First-principles data

crystal  symmetry  system  method  remark  result
β-Si$_3$N$_4$  P6$_3$/m  Zr$_{Si}$ defect  HSE06  some electrons of Zr_Si(-2) may be the host's own  M$_{tot}$ (q = -2) 0 μ_B
wurtzite AlN  -  nearest-neighbor S$_{N}$–N$_{i}$ pair  HSE06  S_N–N_i(+4) has rearranged away from the named sites; S_N–N_i(+4) may not be converged  M$_{tot}$ (q = +4) 0 μ_B
low quartz (SiO$_2$)  -  nearest-neighbor C$_{O}$–Zr$_{Si}$ pair  HSE06  the host may rearrange around C_O–Zr_Si(+1)  M$_{tot}$ (q = +1) 1 μ_B
baddeleyite (ZrO$_2$)  -  Ba$_{Zr}$ defect  HSE06  the host may rearrange around Ba_Zr(+1); a lower state of Ba_Zr(+1) may be missing  M$_{tot}$ (q = +1) 1 μ_B
ZrHfO$_4$  Pc  nearest-neighbor Y$_{Zr}$–Y$_{Zr}$ pair, ordered mixed crystal  HSE06  the host may rearrange around Y_Zr–Y_Zr(+1)  M$_{tot}$ (q = +1) 1 μ_B
alpha-GaN  -  nearest-neighbor Be$_{Ga}$–Mg$_{Ga}$ pair  HSE06  -  M$_{tot}$ (q = -1) 1 μ_B; M$_{tot}$ (q = -2) 0 μ_B
monoclinic HfO$_2$  -  nearest-neighbor Sn$_{Hf}$–Li$_{i}$ pair  HSE06  -  M$_{tot}$ (q = +1) 0 μ_B; M$_{tot}$ (q = -1) 0 μ_B
4H-SiC  -  nearest-neighbor F$_{i}$–F$_{i}$ pair  HSE06  the host may rearrange around F_i–F_i(+2)  M$_{tot}$ (q = +2) 0 μ_B
theta-Al$_2$O$_3$  -  V$_{Al}$ defect  HSE06  another spin is within 0.1 eV  M$_{tot}$ (q = 0) 3 μ_B
cubic BAs  F-43m  As on B's site next to Si on B's site  HSE06  -  M$_{tot}$ (q = +3) 0 μ_B; M$_{tot}$ (q = +2) 1 μ_B; M$_{tot}$ (q = +1) 0 μ_B; M$_{tot}$ (q = 0) 1 μ_B; M$_{tot}$ (q = -1) 0 μ_B
monoclinic Ga$_2$O$_3$  -  nearest-neighbor Ca$_{Ga}$–Si$_{Ga}$ pair  HSE06  -  M$_{tot}$ (q = +1) 1 μ_B; M$_{tot}$ (q = 0) 0 μ_B
bixbyite In$_2$O$_3$  -  nearest-neighbor V$_{O}$–V$_{O}$ pair  HSE06  -  M$_{tot}$ (q = +4) 0 μ_B; M$_{tot}$ (q = +2) 0 μ_B
rock-salt MgO  -  nearest-neighbor N$_{O}$–Sc$_{Mg}$ pair  HSE06  -  M$_{tot}$ (q = +2) 2 μ_B; M$_{tot}$ (q = +1) 1 μ_B; M$_{tot}$ (q = 0) 0 μ_B
molybdenite (MoS$_2$)  P6$_3$/mmc  nearest-neighbor P$_{S}$–Ti$_{Mo}$ pair  HSE06  -  M$_{tot}$ (q = -1) 0 μ_B; M$_{tot}$ (q = -2) 1 μ_B
Si-I  -  nearest-neighbor N$_{i}$–N$_{i}$ pair  HSE06  -  M$_{tot}$ (q = 0) 0 μ_B